Simulation summary

an isolated pair of neutral Kr and Cd atoms (lowest electronic state found, relative to the separate atoms) was studied in scalar-relativistic r2SCAN (remark: not checked against measurements), where its interaction energy at a separation of 3.5 Å equals 0.040 eV.